Computed values

Calculations on Pa3̄ PdSb₂ (110) on Pnma TiSi (001) with r²SCAN+rVV10 yield a work of separation of 2.07 J/m², a shortest distance across of 2.32 Å and a contact potential of 0.528 eV.

Calculations on Fm3̄m YH₂ (111) on Pnma SnS (100) with r²SCAN+rVV10 (remark: this method failed a lab check: work of separation) yield a work of separation of 0.547 J/m².

With r²SCAN+rVV10, we obtain for F4̄3m InP (110) on Fm3̄m K₂Te (110) a work of separation of 0.575 J/m², a shortest distance across of 2.96 Å and an interface dipole of 1.81 eV.

With r²SCAN+rVV10, we obtain for I4₁/a CaMoO₄ (001) on Fm3̄m BaTe (100) a work of separation of 0.656 J/m², a shortest distance across of 2.88 Å and an interface dipole of 0.213 eV.

Calculations on F4̄3m ZnSe (110) on Pnma YScO₃ (001) with r²SCAN+rVV10 yield a work of separation of 1.30 J/m², a shortest distance across of 1.95 Å and an interface dipole of 0.883 eV.

Calculations on R3̄m Ti₅Al₂C₃ (0001) on P6̄m2 WC (101̄0), lattice match 3 with r²SCAN+rVV10 yield a work of separation of 5.78 J/m², a shortest distance across of 2.04 Å and a contact potential of -0.694 eV.

Calculations on Im3̄m W (111) on I4/mmm In (101) with r²SCAN+rVV10 yield a work of separation of 3.13 J/m², a shortest distance across of 2.83 Å and a contact potential of 0.275 eV.

Calculations on Ia-3 Dy2O3(110) on P-4m2 Ga2AsP(112) [zincblende (110)] with r²SCAN+rVV10 yield a work of separation of 1.55 J/m², a shortest distance across of 1.90 Å and an interface dipole of -2.51 eV.